{"formula": "triclinic V4ZnCu3O14", "sg": "P1", "xc": "Boltzmann equation in r2SCAN+U", "remark": "without scattering by spins", "ratio of the best direction's lattice thermal conductivity to the worst's at 300 K by the Boltzmann equation in r2SCAN+U": 1.90, "lattice thermal conductivity in its worst direction at 300 K by the Boltzmann equation in r2SCAN+U [W/(m K)]": 0.94, "mean lattice thermal conductivity in r2SCAN+U at 300 K [W/(m K)]": 1.48}
{"formula": "orthorhombic CoLi2F4", "sg": "Imma", "xc": "Boltzmann equation in r2SCAN+U", "remark": "without scattering by spins", "ratio of the best direction's lattice thermal conductivity to the worst's at 300 K by the Boltzmann equation in r2SCAN+U": 1.50, "lattice thermal conductivity in its worst direction at 300 K by the Boltzmann equation in r2SCAN+U [W/(m K)]": 4.16, "mean lattice thermal conductivity in r2SCAN+U at 300 K [W/(m K)]": 4.90}
{"formula": "orthorhombic MnLiCs2O4", "sg": "Cmc21", "xc": "Boltzmann equation in r2SCAN+U", "remark": "without scattering by spins", "ratio of the best direction's lattice thermal conductivity to the worst's at 300 K by the Boltzmann equation in r2SCAN+U": 2.04, "lattice thermal conductivity in its worst direction at 300 K by the Boltzmann equation in r2SCAN+U [W/(m K)]": 0.71, "mean lattice thermal conductivity in r2SCAN+U at 300 K [W/(m K)]": 1.05}
{"formula": "ZnNiGe2O6", "sg": "C2/c", "xc": "Boltzmann equation in r2SCAN+U", "remark": "without scattering by spins", "ratio of the best direction's lattice thermal conductivity to the worst's at 300 K by the Boltzmann equation in r2SCAN+U": 2.00, "lattice thermal conductivity in its worst direction at 300 K by the Boltzmann equation in r2SCAN+U [W/(m K)]": 4.99, "mean lattice thermal conductivity at 300 K by the Boltzmann equation in r2SCAN+U [W/(m K)]": 6.98}
{"formula": "Cu3CdO4", "sg": "Pm-3n", "xc": "Boltzmann equation in r2SCAN+U", "remark": "without scattering by spins", "ratio of the best direction's lattice thermal conductivity to the worst's at 300 K by the Boltzmann equation in r2SCAN+U": 1.00, "lattice thermal conductivity in its worst direction at 300 K by the Boltzmann equation in r2SCAN+U [W/(m K)]": 8.17, "mean lattice thermal conductivity at 300 K by the Boltzmann equation in r2SCAN+U [W/(m K)]": 8.17}
{"formula": "double perovskite MoMnBa2O6", "xc": "Boltzmann equation in r2SCAN+U", "remark": "without scattering by spins", "ratio of the best direction's lattice thermal conductivity to the worst's at 300 K by the Boltzmann equation in r2SCAN+U": 1.00, "lattice thermal conductivity in its worst direction at 300 K by the Boltzmann equation in r2SCAN+U [W/(m K)]": 3.65, "mean lattice thermal conductivity at 300 K by the Boltzmann equation in r2SCAN+U [W/(m K)]": 3.65, "mean lattice thermal conductivity in r2SCAN+U at 300 K in grains of 50 nm [W/(m K)]": 2.7}
{"formula": "orthorhombic Cu2Sr3O5", "sg": "Immm", "xc": "Boltzmann equation in r2SCAN+U", "remark": "without scattering by spins", "ratio of the best direction's lattice thermal conductivity to the worst's at 300 K by the Boltzmann equation in r2SCAN+U": 1.51, "lattice thermal conductivity in its worst direction at 300 K by the Boltzmann equation in r2SCAN+U [W/(m K)]": 6.19, "mean lattice thermal conductivity in r2SCAN+U at 300 K [W/(m K)]": 7.40}
{"formula": "HfV2O6", "sg": "C2/m", "xc": "Boltzmann equation in r2SCAN+U", "remark": "without scattering by spins", "ratio of the best direction's lattice thermal conductivity to the worst's at 300 K by the Boltzmann equation in r2SCAN+U": 1.91, "lattice thermal conductivity in its worst direction at 300 K by the Boltzmann equation in r2SCAN+U [W/(m K)]": 4.64, "mean lattice thermal conductivity at 300 K by the Boltzmann equation in r2SCAN+U [W/(m K)]": 6.98, "mean lattice thermal conductivity in r2SCAN+U at 300 K in grains of 50 nm [W/(m K)]": 4.0}
{"formula": "LiNiSbO4", "sg": "Imma", "xc": "Boltzmann equation in r2SCAN+U", "remark": "without scattering by spins", "ratio of the best direction's lattice thermal conductivity to the worst's at 300 K by the Boltzmann equation in r2SCAN+U": 1.60, "lattice thermal conductivity in its worst direction at 300 K by the Boltzmann equation in r2SCAN+U [W/(m K)]": 13.10, "mean lattice thermal conductivity at 300 K by the Boltzmann equation in r2SCAN+U [W/(m K)]": 15.76, "mean lattice thermal conductivity in r2SCAN+U at 300 K in grains of 20 nm [W/(m K)]": 4.67}
{"formula": "monoclinic MnCa3O4", "sg": "C2/m", "xc": "Boltzmann equation in r2SCAN+U", "remark": "without scattering by spins", "ratio of the best direction's lattice thermal conductivity to the worst's at 300 K by the Boltzmann equation in r2SCAN+U": 1.39, "lattice thermal conductivity in its worst direction at 300 K by the Boltzmann equation in r2SCAN+U [W/(m K)]": 4.64, "mean lattice thermal conductivity at 300 K by the Boltzmann equation in r2SCAN+U [W/(m K)]": 5.34, "mean lattice thermal conductivity in r2SCAN+U at 300 K in grains of 20 nm [W/(m K)]": 3.1}
{"formula": "crednerite MnCuO2", "xc": "Boltzmann equation in r2SCAN+U", "remark": "without scattering by spins", "ratio of the best direction's lattice thermal conductivity to the worst's at 300 K by the Boltzmann equation in r2SCAN+U": 3.05, "lattice thermal conductivity in its worst direction at 300 K by the Boltzmann equation in r2SCAN+U [W/(m K)]": 10.23, "mean lattice thermal conductivity in r2SCAN+U at 300 K [W/(m K)]": 23.36}
{"formula": "TiV2O4", "sg": "Fd-3m", "xc": "Boltzmann equation in r2SCAN+U", "remark": "without scattering by spins", "ratio of the best direction's lattice thermal conductivity to the worst's at 300 K by the Boltzmann equation in r2SCAN+U": 1.00, "lattice thermal conductivity in its worst direction at 300 K by the Boltzmann equation in r2SCAN+U [W/(m K)]": 29.85, "mean lattice thermal conductivity in r2SCAN+U at 300 K [W/(m K)]": 29.85}
{"formula": "α-MoNiO4", "xc": "Boltzmann equation in r2SCAN+U", "remark": "without scattering by spins", "ratio of the best direction's lattice thermal conductivity to the worst's at 300 K by the Boltzmann equation in r2SCAN+U": 1.31, "lattice thermal conductivity in its worst direction at 300 K by the Boltzmann equation in r2SCAN+U [W/(m K)]": 4.29, "mean lattice thermal conductivity in r2SCAN+U at 300 K [W/(m K)]": 5.02}
{"formula": "cubic CoCu2O4", "sg": "Fd-3m", "xc": "Boltzmann equation in r2SCAN+U", "remark": "without scattering by electrons or spins", "ratio of the best direction's lattice thermal conductivity to the worst's at 300 K by the Boltzmann equation in r2SCAN+U": 1.00, "lattice thermal conductivity in its worst direction at 300 K by the Boltzmann equation in r2SCAN+U [W/(m K)]": 40.15, "mean lattice thermal conductivity in r2SCAN+U at 300 K [W/(m K)]": 40.15}
{"formula": "delafossite AgFeO2", "sg": "R-3m", "xc": "Boltzmann equation in r2SCAN+U", "remark": "without scattering by spins", "ratio of the best direction's lattice thermal conductivity to the worst's at 300 K by the Boltzmann equation in r2SCAN+U": 1.55, "lattice thermal conductivity in its worst direction at 300 K by the Boltzmann equation in r2SCAN+U [W/(m K)]": 17.25, "mean lattice thermal conductivity in r2SCAN+U at 300 K [W/(m K)]": 20.43}
{"formula": "monoclinic FeSeO3F", "sg": "P21/c", "xc": "Boltzmann equation in r2SCAN+U", "remark": "without scattering by spins", "ratio of the best direction's lattice thermal conductivity to the worst's at 300 K by the Boltzmann equation in r2SCAN+U": 1.48, "lattice thermal conductivity in its worst direction at 300 K by the Boltzmann equation in r2SCAN+U [W/(m K)]": 3.90, "mean lattice thermal conductivity in r2SCAN+U at 300 K [W/(m K)]": 4.64}
{"formula": "cubic MnBa2TeO6", "sg": "Fm-3m", "xc": "Boltzmann equation in r2SCAN+U", "remark": "without scattering by spins", "ratio of the best direction's lattice thermal conductivity to the worst's at 300 K by the Boltzmann equation in r2SCAN+U": 1.00, "lattice thermal conductivity in its worst direction at 300 K by the Boltzmann equation in r2SCAN+U [W/(m K)]": 5.94, "mean lattice thermal conductivity in r2SCAN+U at 300 K [W/(m K)]": 5.90}
{"formula": "trigonal CoAs2O6", "sg": "P-31m", "xc": "Boltzmann equation in r2SCAN+U", "remark": "without scattering by spins", "ratio of the best direction's lattice thermal conductivity to the worst's at 300 K by the Boltzmann equation in r2SCAN+U": 1.92, "lattice thermal conductivity in its worst direction at 300 K by the Boltzmann equation in r2SCAN+U [W/(m K)]": 12.40, "mean lattice thermal conductivity at 300 K by the Boltzmann equation in r2SCAN+U [W/(m K)]": 20.00, "mean lattice thermal conductivity in r2SCAN+U at 300 K in grains of 20 nm [W/(m K)]": 6.91}
{"formula": "triclinic Fe3MnBi4O12", "sg": "P1", "xc": "Boltzmann equation in r2SCAN+U", "remark": "without scattering by spins", "ratio of the best direction's lattice thermal conductivity to the worst's at 300 K by the Boltzmann equation in r2SCAN+U": 1.31, "lattice thermal conductivity in its worst direction at 300 K by the Boltzmann equation in r2SCAN+U [W/(m K)]": 2.29, "mean lattice thermal conductivity in r2SCAN+U at 300 K [W/(m K)]": 2.70}
{"formula": "tetragonal V4SrO9", "sg": "P4/n", "xc": "Boltzmann equation in r2SCAN+U", "remark": "without scattering by spins", "ratio of the best direction's lattice thermal conductivity to the worst's at 300 K by the Boltzmann equation in r2SCAN+U": 2.52, "lattice thermal conductivity in its worst direction at 300 K by the Boltzmann equation in r2SCAN+U [W/(m K)]": 3.48, "mean lattice thermal conductivity in r2SCAN+U at 300 K [W/(m K)]": 7.00}
{"formula": "monoclinic Ti2MnNiLi2O8", "sg": "C2/m", "xc": "Boltzmann equation in r2SCAN+U", "remark": "without scattering by spins", "ratio of the best direction's lattice thermal conductivity to the worst's at 300 K by the Boltzmann equation in r2SCAN+U": 1.80, "lattice thermal conductivity in its worst direction at 300 K by the Boltzmann equation in r2SCAN+U [W/(m K)]": 5.82, "mean lattice thermal conductivity at 300 K by the Boltzmann equation in r2SCAN+U [W/(m K)]": 7.81, "mean lattice thermal conductivity in r2SCAN+U at 300 K in grains of 50 nm [W/(m K)]": 4.9}
{"formula": "cubic spinel Fe2CoO4", "measured": "thermal conductivity = 6.28 W/(m K) (inverse spinel, 298 K, approximate value)", "xc": "Boltzmann equation in r2SCAN+U", "remark": "without scattering by spins", "ratio of the best direction's lattice thermal conductivity to the worst's at 300 K by the Boltzmann equation in r2SCAN+U": 1.00, "lattice thermal conductivity in its worst direction at 300 K by the Boltzmann equation in r2SCAN+U [W/(m K)]": 22.41, "mean lattice thermal conductivity at 300 K by the Boltzmann equation in r2SCAN+U [W/(m K)]": 22.41}
{"formula": "NiNb2O6", "sg": "Pbcn", "xc": "Boltzmann equation in r2SCAN+U", "remark": "without scattering by spins", "ratio of the best direction's lattice thermal conductivity to the worst's at 300 K by the Boltzmann equation in r2SCAN+U": 1.53, "lattice thermal conductivity in its worst direction at 300 K by the Boltzmann equation in r2SCAN+U [W/(m K)]": 5.59, "mean lattice thermal conductivity in r2SCAN+U at 300 K [W/(m K)]": 6.62}
{"formula": "orthorhombic V2CaO5", "sg": "Pmmn", "xc": "Boltzmann equation in r2SCAN+U", "remark": "without scattering by spins", "ratio of the best direction's lattice thermal conductivity to the worst's at 300 K by the Boltzmann equation in r2SCAN+U": 1.85, "lattice thermal conductivity in its worst direction at 300 K by the Boltzmann equation in r2SCAN+U [W/(m K)]": 4.34, "mean lattice thermal conductivity in r2SCAN+U at 300 K [W/(m K)]": 6.37}
{"formula": "V2WO6", "sg": "P42/mnm", "xc": "Boltzmann equation in r2SCAN+U", "remark": "without scattering by spins", "ratio of the best direction's lattice thermal conductivity to the worst's at 300 K by the Boltzmann equation in r2SCAN+U": 1.41, "lattice thermal conductivity in its worst direction at 300 K by the Boltzmann equation in r2SCAN+U [W/(m K)]": 8.16, "mean lattice thermal conductivity in r2SCAN+U at 300 K [W/(m K)]": 10.4}
{"formula": "tetragonal NiZnGeO4", "sg": "P4122", "xc": "Boltzmann equation in r2SCAN+U", "remark": "without scattering by spins", "ratio of the best direction's lattice thermal conductivity to the worst's at 300 K by the Boltzmann equation in r2SCAN+U": 1.07, "lattice thermal conductivity in its worst direction at 300 K by the Boltzmann equation in r2SCAN+U [W/(m K)]": 20.62, "mean lattice thermal conductivity in r2SCAN+U at 300 K [W/(m K)]": 21.1}
{"formula": "trigonal Ta2Ni4O9", "sg": "P-3c1", "xc": "Boltzmann equation in r2SCAN+U", "remark": "without scattering by spins", "ratio of the best direction's lattice thermal conductivity to the worst's at 300 K by the Boltzmann equation in r2SCAN+U": 1.00, "lattice thermal conductivity in its worst direction at 300 K by the Boltzmann equation in r2SCAN+U [W/(m K)]": 8.18, "mean lattice thermal conductivity at 300 K by the Boltzmann equation in r2SCAN+U [W/(m K)]": 8.19, "mean lattice thermal conductivity in r2SCAN+U at 300 K in grains of 20 nm [W/(m K)]": 2.5}
{"formula": "triclinic Mo2La3O10", "sg": "P1", "xc": "Boltzmann equation in r2SCAN+U", "remark": "without scattering by spins", "ratio of the best direction's lattice thermal conductivity to the worst's at 300 K by the Boltzmann equation in r2SCAN+U": 1.30, "lattice thermal conductivity in its worst direction at 300 K by the Boltzmann equation in r2SCAN+U [W/(m K)]": 2.04, "mean lattice thermal conductivity in r2SCAN+U at 300 K [W/(m K)]": 2.28}
{"formula": "Li2NiF4", "sg": "Imma", "xc": "Boltzmann equation in r2SCAN+U", "remark": "without scattering by spins", "ratio of the best direction's lattice thermal conductivity to the worst's at 300 K by the Boltzmann equation in r2SCAN+U": 1.90, "lattice thermal conductivity in its worst direction at 300 K by the Boltzmann equation in r2SCAN+U [W/(m K)]": 5.13, "mean lattice thermal conductivity in r2SCAN+U at 300 K [W/(m K)]": 6.80}
{"formula": "monoclinic NiLi2O2F", "sg": "C2/m", "xc": "Boltzmann equation in r2SCAN+U", "remark": "without scattering by spins", "ratio of the best direction's lattice thermal conductivity to the worst's at 300 K by the Boltzmann equation in r2SCAN+U": 5.23, "lattice thermal conductivity in its worst direction at 300 K by the Boltzmann equation in r2SCAN+U [W/(m K)]": 2.67, "mean lattice thermal conductivity at 300 K by the Boltzmann equation in r2SCAN+U [W/(m K)]": 8.16, "mean lattice thermal conductivity in r2SCAN+U at 300 K in grains of 50 nm [W/(m K)]": 6.4}
{"formula": "gamma-MoCuO4", "xc": "Boltzmann equation in r2SCAN+U", "remark": "without scattering by spins", "ratio of the best direction's lattice thermal conductivity to the worst's at 300 K by the Boltzmann equation in r2SCAN+U": 3.00, "lattice thermal conductivity in its worst direction at 300 K by the Boltzmann equation in r2SCAN+U [W/(m K)]": 1.33, "mean lattice thermal conductivity in r2SCAN+U at 300 K [W/(m K)]": 3.01}
{"formula": "triclinic TaMnO4", "sg": "P-1", "xc": "Boltzmann equation in r2SCAN+U", "remark": "without scattering by spins", "ratio of the best direction's lattice thermal conductivity to the worst's at 300 K by the Boltzmann equation in r2SCAN+U": 2.00, "lattice thermal conductivity in its worst direction at 300 K by the Boltzmann equation in r2SCAN+U [W/(m K)]": 5.53, "mean lattice thermal conductivity in r2SCAN+U at 300 K [W/(m K)]": 8.50}